| crystal | system | functional | ⟨Zr–Se⟩ [Å] | ⟨Zr–C⟩ [Å] | closest approach of carbon and hydrogen atoms in different molecules [Å] | closest approach of selenium and hydrogen atoms in different molecules [Å] | minimum intermolecular C–C distance [Å] |
|---|---|---|---|---|---|---|---|
| solid Zr(C4H9Se)2(C5H5)2 (C4H9Se has SMILES CC(C)(C)[Se-]) | molecular solid, space group P41212, 4 formula units in the primitive cell | rev-vdW-DF2 | 2.660 | 2.528 | 2.69 | 2.80 | 3.46 |